Simulation summary

hydroxylated α-Al₂O₃(0001) (15.3 μ-OH nm⁻²) after adsorbing 4.4 HF nm⁻², removal of one surface atom as AlF3(g), simulation cell with a 1.37 nm² cross-section parallel to the surface
functional: RPBE//r²SCAN+rVV10
remark: not checked against measurements; a rebuilt layer, which a real surface needn't reach; an upper bound
E_rem, lowest value among the sites found, any ligands sourced from the surface: 2.36 eV

initially bare Ge(100), with buckled dimers (p(2×2)), after adsorbing 6.3 HF per nm², removal of one surface atom as GeF2(g), 1.28 nm² cell
functional: HSE06//r²SCAN+rVV10
remark: not checked against measurements; a rebuilt layer, which a real surface needn't reach; an upper bound
E_rem, lowest value among the sites found, any ligands sourced from the surface: 2.06 eV